Computed values

At the DFT-PBEsol level, BeCdHg2Te4 (beryllium cadmium mercury telluride) (P-42m, tetragonal) shows an elastic constant C13 of 38.15 GPa, an elastic constant C33 of 59.21 GPa, an elastic constant C44 of 24.58 GPa, a Poisson's ratio (Hill average) of 0.328, a longitudinal speed of sound in a polycrystal of 3.159 km/s and a transverse speed of sound in a polycrystal of 1.599 km/s.
At the DFT (LDA) level, PbFCl-type LaSeF (P4/nmm) shows an elastic constant C13 of 77.28 GPa, an elastic constant C33 of 129.1 GPa, an elastic constant C44 of 50.37 GPa, a Poisson's ratio (Hill average) of 0.299, a longitudinal speed of sound in a polycrystal of 4.868 km/s and a transverse speed of sound in a polycrystal of 2.608 km/s.
According to rVV10, Ga2TeS (P63mc, hexagonal) has an elastic constant C13 of 12.59 GPa, an elastic constant C33 of 39.79 GPa, an elastic constant C44 of 7.37 GPa and a Poisson's ratio (Hill average) of 0.281.
At the DFT-PBEsol level, RbCuS (rubidium copper sulfide) (P63/mmc, hexagonal) shows an elastic constant C13 of 17.12 GPa, an elastic constant C33 of 66.56 GPa, an elastic constant C44 of 19.79 GPa, a Poisson's ratio (Hill average) of 0.249, a longitudinal speed of sound in a polycrystal of 4.360 km/s and a transverse speed of sound in a polycrystal of 2.521 km/s.
At the DFT-PBEsol level, NbPdSi (I4mm) shows an elastic constant C13 of 157.7 GPa, an elastic constant C33 of 297.1 GPa, an elastic constant C44 of 95.06 GPa, a Drude plasma energy (mean over directions) of 4.023 eV, a Drude plasma energy (in the basal plane) of 4.546 eV and a Drude plasma energy (along c) of 2.687 eV.
At the DFT-PBEsol level, PdCuSb2 (palladium copper antimonide) (P-3m1, trigonal) shows an elastic constant C13 of 73.45 GPa, an elastic constant C33 of 176.2 GPa, an elastic constant C44 of 37.20 GPa, a Poisson's ratio (Hill average) of 0.363, a longitudinal speed of sound in a polycrystal of 4.102 km/s and a transverse speed of sound in a polycrystal of 1.904 km/s.
At the DFT-PBEsol level, Al3InSbAs3 (P3m1, trigonal) shows an elastic constant C13 of 32.37 GPa, an elastic constant C33 of 127.2 GPa, an elastic constant C44 of 25.51 GPa, a Poisson's ratio (Hill average) of 0.282, a Vickers hardness (empirical estimate) of 4.754 GPa and a longitudinal speed of sound in a polycrystal of 4.863 km/s.
At the DFT-PBEsol level, the Au-Ag-Cu compound AuAgCu2 (I4/mmm, tetragonal) shows an elastic constant C13 of 148.6 GPa, an elastic constant C33 of 162.7 GPa, an elastic constant C44 of 79.05 GPa, a Drude plasma energy (mean over directions) of 8.293 eV, a Drude plasma energy (in the basal plane) of 8.200 eV and a Drude plasma energy (along c) of 8.476 eV.
At the DFT-r2SCAN level, tungsten digermanide (I4/mmm, tetragonal) shows an elastic constant C13 of 93.03 GPa, an elastic constant C33 of 404.7 GPa, an elastic constant C44 of 158.7 GPa, a Poisson's ratio (Hill average) of 0.187, a longitudinal speed of sound in a polycrystal of 5.695 km/s and a transverse speed of sound in a polycrystal of 3.533 km/s.
At the DFT-HSE06 level, NbPt2Al (P4/mmm) shows an elastic constant C13 of 202.1 GPa, an elastic constant C33 of 306.7 GPa, an elastic constant C44 of 134.6 GPa, a Poisson's ratio (Hill average) of 0.330, a longitudinal speed of sound in a polycrystal of 4.994 km/s and a transverse speed of sound in a polycrystal of 2.518 km/s.
According to DFT-PBEsol, LiRhS2 (lithium rhodium sulfide) (P-3m1, trigonal) has an elastic constant C13 of 41.23 GPa, an elastic constant C33 of 86.14 GPa, an elastic constant C44 of 32.32 GPa, a Poisson's ratio (Hill average) of 0.270, a longitudinal speed of sound in a polycrystal of 5.251 km/s and a transverse speed of sound in a polycrystal of 2.950 km/s.
At the DFT (LDA) level, BSeF (R3m, rhombohedral) shows an elastic constant C13 of 8.72 GPa, an elastic constant C33 of 43.17 GPa, an elastic constant C44 of 8.57 GPa and a Poisson's ratio (Hill average) of 0.231.
According to DFT-PBEsol, Rb3Ag3Sb2 (rubidium silver antimonide) (R-3m, rhombohedral) has an elastic constant C13 of 12.95 GPa, an elastic constant C33 of 37.03 GPa, an elastic constant C44 of 10.42 GPa, a Poisson's ratio (Hill average) of 0.303, a longitudinal speed of sound in a polycrystal of 2.464 km/s and a transverse speed of sound in a polycrystal of 1.309 km/s.
At the DFT-PBEsol level, HfZrRh2As2 (P-4m2) shows an elastic constant C13 of 133.4 GPa, an elastic constant C33 of 228.8 GPa, an elastic constant C44 of 73.93 GPa, a Poisson's ratio (Hill average) of 0.333, a longitudinal speed of sound in a polycrystal of 5.105 km/s and a transverse speed of sound in a polycrystal of 2.554 km/s.
According to DFT-PBEsol, Ga5Al3P8 (gallium aluminum phosphide) (P3m1, trigonal) has an elastic constant C13 of 40.02 GPa, an elastic constant C33 of 182.6 GPa, an elastic constant C44 of 39.32 GPa, a Poisson's ratio (Hill average) of 0.261, a Vickers hardness (empirical estimate) of 7.366 GPa and a longitudinal speed of sound in a polycrystal of 6.586 km/s.
At the DFT-r2SCAN level, Zr2InN (zirconium indium nitride) (R-3m, rhombohedral) shows an elastic constant C13 of 92.45 GPa, an elastic constant C33 of 236.9 GPa, an elastic constant C44 of 72.35 GPa, a Poisson's ratio (Hill average) of 0.263, a longitudinal speed of sound in a polycrystal of 5.756 km/s and a transverse speed of sound in a polycrystal of 3.265 km/s.